DFT results

Q: What does LC-ωPBE-D3(BJ)/SMD//B3LYP-D4 give for HF-mediated In–As bond scission in the InAs model cluster In(OH)₂(H₂O)-AsH₂ in water (extra explicit waters: 6, etchant: 1 M, path: new group binds to the metal first) (remark: this method missed its lab check; includes the metal's uptake of water; the metal may hold too few waters)?
A: The G(reactant complex) − G(separated reactants) at 25 °C is -34.8 kJ/mol, the free energy of activation for step 1 (hydrogen transfer) relative to the separate reactants at 25 °C is 37.6 kJ/mol, the first-intermediate Gibbs energy relative to separated reactants, bond unbroken and no new group apart from water on the metal at 25 °C is 4.3 kJ/mol, the free energy of the second transition state (formation of the In–F bond) relative to the isolated reactants at 25 °C is 16.8 kJ/mol, the Gibbs energy of the 2nd intermediate with respect to the infinitely separated reactants at 25 °C (bond retained, new group other than water coordinated to the metal) is -8.9 kJ/mol and the TS3 free energy vs. free reactants (In-As bond rupture, 25 °C) is 8.8 kJ/mol.

Q: What does r2SCAN+rVV10//rev-vdW-DF2 give for CH₂CHCH* dissociating to CHCHCH* + H* on Al/Cu-terminated η2-CuAl(001) (b < c < a) (remark: the same calculation in rev-vdW-DF2 missed its lab check)?
A: The Ea from the adsorbed reactant is 1.20 eV.

Task: estimate the DD-r2SCAN result for Mg on Zn's site next to Zn on Ga's site in InGaZnO4 (P2/m) (with its cations ordered, net spin 1 μB at charge 0 and 0 μB at charge -1) (remark: the carrier changes its orbital on the way; from an extrapolated curve; such barriers missed their lab check, and real ones can be far lower).
Answer: classical hole trapping barrier from configuration-coordinate potential energy curves, defect charge -1 before capture 0.02 eV

Q: What does HISS + one-dimensional multiphonon theory with HSE06 coupling give for vanadium incorporated on the Y sublattice in bixbyite Y₂O₃ (at the Y site with 6 O neighbors (average distance 2.28 Å), spin moment 1 μB in the +1 charge state and 2 μB in the 0 charge state) (remark: a real capture probably passes through an excited state; the carrier changes its orbital on the way; other routes probably dominate; depends on where the coupling is taken; such values missed their lab check badly, and real capture can be far faster)?
A: The direct non-radiative multiphonon capture cross-section for electrons at room temperature, defect initially in charge state +1 is 1.4e-20 cm².

Task: estimate the B3LYP-D4/C-PCM with 12 explicit outer waters result for [Fe(C₂H₈N₂)(OH)(H₂O)₃]⁺(aq) (octahedral, quintet, ligand bound by 2 amine N; ligand, in any protonation state: ethylenediamine).
Answer: avg. d(Fe–N_amine) 2.214 Å, average Fe–O(hydroxide) bond length 2.027 Å, mean Fe–O(H2O) bond length 2.259 Å, number of hydrogen bonds accepted from the solute by outer-shell water molecules 8 and number of H-bonds accepted from outer-shell waters 5

Task: estimate the r2SCAN meta-GGA result for a Zn atom (bonded to 4 O; 2.77 Å from the defect) at interstitial H (charge -1; as a hydroxyl; nearest metals Zn at 2.3 Å, Zn at 2.5 Å, Zn at 2.8 Å, Zn at 3.0 Å and Zn at 3.4 Å) in non-crystalline Ga-Zn oxide of metal composition Ga:Zn = 1:5 (remark: not checked against measurements; a learned potential made the glass; metals trap two of the electrons, and in HSE06 such forms are almost never as stable as charge +1; includes a lasting rearrangement of the glass; without the cell's charged background, about 0.2 eV higher per unit of positive charge; with the core hole its sign may differ).
Answer: Zn 1s BE shift (initial state only) vs. mean Zn BE of the defect-free film 0.23 eV and Zn 1s binding energy shift in the initial-state approximation, relative to the same atom without the defect -0.02 eV

Task: estimate the HSE06 hybrid DFT result for a nearest-neighbor Zr_Al–Hf_Al pair in AlN (charge +1, spin 1/2, about C1 symmetry, nucleus: Hf with 4 N at 2.03 to 2.08 Å, part of the defect, 3.05 Å from the atom with the most spin) (remark: hardly checked against measurements for such a metal; the isotropic part lacks core polarization).
Answer: principal component of A(¹⁷⁷Hf) with the smallest absolute value 7.47 MHz, ¹⁷⁷Hf principal hyperfine coupling constant (middle by magnitude) 16.3 MHz and largest-magnitude principal value of the ¹⁷⁷Hf hyperfine tensor 82.0 MHz

Q: What does r2SCAN-D4//ωB97X-D3(BJ) give for the pre-reactive complex for the protonolysis reaction SiF₂(OH)₂ + H₂O → SiF(OH)₃ + HF in the gas phase (spin-zero state) (remark: not checked against measurements)?
A: The enthalpy at 298 K with respect to the infinitely separated reactants is -32.5 kJ/mol.

Task: estimate the optB88-vdW on rev-vdW-DF2 geometries result for an ordered monolayer of the phosphonic acid C6H6F9O3P (R-PO(OH)2 → RPO3H* + H*, R = 1H,1H,2H,2H-perfluorohexyl, H* on a surface anion) on bare rutile SnO2(110) (remark: not checked against measurements; sensitive to the slab's thickness; a small difference, which magnifies errors; at one density or more, protons moved, so the layer isn't quite the equation's product).
Answer: ΔE_rxn per additional molecule for a coverage change from 1.86 to 2.33 nm⁻² (exothermic if negative) -4.0 eV

Q: What does harmonic transition-state theory on r2SCAN+rVV10//rev-vdW-DF2 give for the cleavage of C₂H₆* into C₂H₅* and H* on the Al/Cu-terminated (101) surface of θ-phase CuAl₂ (remark: the same calculation in rev-vdW-DF2 missed its lab check on barriers)?
A: The 200 °C forward rate constant, log10(k/s⁻¹) is -2.6, the 300 °C forward rate constant, log10(k/s⁻¹) is -0.2, the 400 °C forward rate constant, log10(k/s⁻¹) is 1.5, the lg(k_rev/s⁻¹) at 300 °C, site-normalised, unit coverages is -0.1 and the common logarithm of the reaction probability per molecule striking the surface from the gas at 300 °C is -12.3.

Task: estimate the optB88-vdW//rev-vdW-DF2 result for the reaction SiH2Cl2* → SiHCl2* + H* on Si-terminated IrSi(011) (axes b < a < c) precovered with 2.5 CH2CHCH2 per nm² (1.57 nm² cell) (remark: not checked against measurements).
Answer: energy change of the surface reaction, each species adsorbed on its own -1.24 eV

Q: What does PBEsol on rescaled r2SCAN geometries give for a free-standing 0.44 nm diameter [10-10] nanowire of Ta2N (P-3m1) (6 atoms per repeat, as Ta4N2, 300 K, current along the wire) (remark: not checked against measurements; functionals differ widely on its moments)?
A: The ballistic conductance at -0.2 eV relative to the Fermi level is 4.11 G₀, the ballistic conductance at -0.1 eV relative to the Fermi level is 4.04 G₀, the ballistic conductance at +0.1 eV relative to the Fermi level is 4.15 G₀ and the ballistic conductance at +0.2 eV relative to the Fermi level is 2.16 G₀.

Q: What does harmonic transition-state theory on optB88-vdW//rev-vdW-DF2 give for the CH₃CH₂I* → C₂H₅* + I* step on the (0001) facet of Ru precovered with 0.6 p-cymene per nm² (1.59 nm² cell, cymene: p-cymene) (remark: the same calculation in rev-vdW-DF2 missed its lab check on clean surfaces' barriers)?
A: The 200 °C forward rate constant, log10(k/s⁻¹) is 8.9, the 300 °C forward rate constant, log10(k/s⁻¹) is 9.6, the 400 °C forward rate constant, log10(k/s⁻¹) is 10.1 and the lg(k_rev/s⁻¹) at 300 °C, site-normalised, unit coverages is -2.6.

Q: What does r2SCAN ΔSCF on r2SCAN+rVV10 geometries give for a surface Pt atom (bonded to 9 Pt, and to Hf of the adsorbate; 0.1 Å above the adsorbate-free surface's top heavy atom) beside intact adsorbed HfCl4 on adsorbate-free Pt(111) (areal coverage of 0.94 per square nanometer) (remark: its lab check passed, but had no case like this)?
A: The Pt 4f7/2 binding energy (referenced to the Fermi level, calibrated to one measured line) is 71.44 eV, the Pt 4f7/2 binding energy shift relative to the substrate peak is 0.38 eV, the Pt 4f7/2 core-level shift excluding final-state screening, relative to the same line of the substrate is -0.09 eV and the screening component of the substrate-referenced platinum 4f7/2 binding-energy shift is 0.47 eV.

Task: estimate the r2SCAN meta-GGA result for a Zn atom (bonded to 3 O and 1 H; to 4 O without the defect; 1.89 Å from the defect) at an O vacancy holding one H (charge +1; as H on metal; the missing O was bonded to 4 Zn; nearest metals Zn at 1.9 Å, Zn at 1.9 Å, Zn at 2.1 Å, Zn at 2.6 Å and Zn at 3.2 Å) in non-crystalline In-Zn oxide of metal composition In:Zn = 1:5 (remark: such values missed their lab check; a learned potential made the glass).
Answer: ⁶⁷Zn C_Q 26.1 MHz and EFG tensor asymmetry 0.58

Q: What does DFT-LDA give for Ruddlesden-Popper Sr5Ti4O13 with 2 Zr for Ti in 2 formula units (lowest arrangement found, stress-free, space group Cc, the ideal Ruddlesden-Popper cell's axes a ≤ b) (remark: not checked against measurements)?
A: The a is 3.893 Å, the unit cell parameter b is 3.893 Å, the length of lattice vector c is 35.946 Å, the V/f.u. is 272.33 Å3, the average bond angle at anions shared by neighboring octahedra is 168.9 ° and the largest deviation of α, β or γ from 90° is 0.1 °.

Q: What does r2SCAN-D4//ωB97X-D3(BJ) give for the metathesis reaction ZrH₂Cl₂ + SiH₄ → ZrH₃Cl + SiH₃Cl in the gas phase (remark: not checked against measurements)?
A: The ΔrH(298 K) is 138.4 kJ/mol.

Q: What does GGA-PBEsol give for grain-boundary diffusion of B in the Σ9 (114)[1-10] symmetric tilt boundary of bcc Mo (remark: the same calculation in r2SCAN missed its lab check)?
A: The energy of substitutional B relative to the lowest-energy B configuration there is 1.25 eV and the energy of interstitial B above the most favourable B configuration there is 0.00 eV.

Q: What does ωB97X-D3(BJ) give for gaseous MoO2(CH3C(O)O)Br?
A: The electric dipole moment is 5.02 D.

Task: estimate the r2SCAN meta-GGA result for Ag diffusion by exchange with a vacancy in TaTiN₂ (No. 141) (ordered compound, not a random alloy, X_N–V_N pair (X = migrating atom)) (remark: this method missed its lab check; diffusion in real samples may be far faster).
Answer: diffusion activation energy at the equilibrium vacancy concentration, N₂ reference 4.41 eV

Task: estimate the rev-vdW-DF2//r2SCAN+rVV10 result for Mo(C₆H₆)₂/Si(100)-(2×1) with OH and H on opposite ends of each dimer and every OH on the same side of the row (molecular adsorption, coverage 0.85 nm⁻²) (remark: not checked against measurements; the surface is metastable, as it has a lower form).
Answer: adsorption energy, negative when adsorption is favourable -0.80 eV

Task: estimate the r2SCAN+rVV10 with HSE06 band edges result for the Feᵢ defect in wurtzite CdSe (No. 186) (under the most favourable growth conditions for the dopant, Δμ_Fe = 0 eV relative to the elemental phase) (remark: a lower state may be missing; an unsure finite-size correction; not checked against measurements).
Answer: E_f(q = +3, EF = E_VBM) -0.01 eV

Q: What does r2SCAN molecular dynamics give for the oxygen recoil atom in HfO₂ (monoclinic baddeleyite, a < b < c, β = 99°, PKA coordinated by 3 Hf, 192-atom supercell at 0 K, recoil direction about 3° from [001] and 69° from the direction to a bonded neighbor, impact parameter 1.0 Å to the O atom 2.6 Å ahead, single trajectory at a PKA energy of 24.8 eV) (remark: may be off, as a trajectory didn't conserve energy well)?
A: The PKA displacement magnitude Δr(t = 2.6 fs) is 0.45 Å, the PKA displacement magnitude Δr(t = 3.91 fs) is 0.67 Å, the PKA displacement magnitude Δr(t = 5.9 fs) is 0.99 Å, the PKA displacement magnitude Δr(t = 8.67 fs) is 1.41 Å, the PKA displacement magnitude Δr(t = 12.44 fs) is 1.93 Å and the PKA displacement magnitude Δr(t = 18.43 fs) is 2.62 Å.

Task: estimate the ωB97M-V/SMD//B3LYP-D4 result for Si-O bond breaking by acid hydrolysis (H₃O⁺, aqueous) in the Si(OH)F₂-OSiH₃ cluster model of SiO₂ (6 extra explicit H2O, [etchant] = 1 M, associative pathway) (remark: this method missed its lab check; probably too high, as the hydronium must stay beside the bond).
Answer: electronic energy ΔE of the third reaction intermediate (adduct) measured from the separated reactants -21.5 kJ/mol, electronic energy of the fourth saddle point (Si–O dissociation step) relative to the separated-reactant asymptote -22.5 kJ/mol and electronic energy of the exit-channel complex relative to the separated-reactant asymptote -34.1 kJ/mol